DFT results

crystal; space group; method; volume [Å³ per atom]
SrBrI; P4/nmm, No. 129; PET-OMat-S (machine-learned potential); 35.9
LaSc2Ga3; P4/mmm, No. 123; SG4; 20.4
MgC2 (magnesium acetylide); P42/mnm, No. 136; DFT (LDA); 12.2
Sc6InGa2S3; C2/m, No. 12; vdW-DF3-opt2; 19.4